First-principles data

Compound  Symmetry  Case  Functional  Result
rutile CoF<sub>2</sub>  -  +0.8% biaxial strain in the (001) plane  SevenNet-l3i5 (machine-learned potential)  E<sub>strain</sub> 0.570 meV per atom; ⟨σ<sub>∥</sub>⟩ (tension positive) 0.928 GPa
ordered Zr<sub>0.25</sub>Ti<sub>0.75</sub>O<sub>2</sub>  C222  +3% uniaxial strain along [001]  DFT-LDA  m<sub>e</sub>* 0.60 m0
matlockite-type BaFI  -  +1.6% uniaxial strain along [100]  HSE06@PBE  calculated band-gap energy 4.81 eV
Ag<sub>2</sub>NiSn  P4/nmm  -  r2SCAN meta-GGA  near-Fermi-level density of states (DOS, window half-width ≈ 0.2 eV) 0.423 states/eV per atom
ordered Al<sub>0.5</sub>Ga<sub>0.5</sub>P<sub>0.5</sub>Sb<sub>0.5</sub>  Pm  -  DFT (PBEsol)  atomic volume 24.2 A^3/atom
SbS  P6<sub>3</sub>/mmc  -  LDA+SOC  near-Fermi-level density of states (DOS, window half-width ≈ 0.2 eV) 0.466 states/eV per atom; average band velocity magnitude at E<sub>F</sub> 7.951 10⁵ m/s
BeCdSeTe  R3m  -  DFT (PBEsol)  E<sub>form</sub> -0.19 eV/atom
ordered WGe<sub>0.5</sub>Si<sub>1.5</sub>  Imma  at 1.5 GPa  DFT (PBEsol)  near-Fermi-level density of states (DOS, window half-width ≈ 0.4 eV) 0.170 states/eV per atom